DFT results

H2PO4⁻(aq), singlet, protonated at phosphoryl O ×2; ligand, in any protonation state: phosphate | B3LYP-D4/C-PCM with 12 explicit outer waters | average number of HBs donated to the outer solvating waters 2 | average number of hydrogen bonds accepted from outer-sphere water molecules 7
CH4S dissolved in water, singlet; ligand, in any protonation state: methanethiolate | B3LYP-D4/C-PCM with 12 explicit outer waters | average number of HBs donated to the outer solvating waters 0.0 | average number of hydrogen bonds accepted from outer-sphere water molecules 1
C7H4O3 dianion in water, singlet; ligand, in any protonation state: salicylate | B3LYP-D4/C-PCM with 12 explicit outer waters | average number of HBs donated to the outer solvating waters 0.0 | average number of hydrogen bonds accepted from outer-sphere water molecules 7.3
aqueous C5H11NO2S, singlet, protonated at amine N; ligand, in any protonation state: L-methioninate | B3LYP-D4/C-PCM with 12 explicit outer waters | average number of HBs donated to the outer solvating waters 1.7 | average number of hydrogen bonds accepted from outer-sphere water molecules 4.3